HgBiTlF6 in P-31c by r2SCAN → energy of formation -2.04 eV/atom